Within r²SCAN+rVV10, the reaction Zr* + 4 F* + 4 HBr(g) → Zr vacancy + ZrBr4(g) + 4 HF(g) at a top Zr atom (originally bonded to 6 F; already out on the surface, 6.4 Å from its lattice site) on F-covered monoclinic ZrO2(-111), 18.0 F atoms/nm² (in a rebuilt form of the surface, 1.33 nm² cell) (remark: this method missed its lab check on which materials etch; the surface has many rebuilt forms, and lower ones may exist; the surface is metastable, as it has a lower form) is found to have an overall reaction energy per atom removed of 3.22 eV.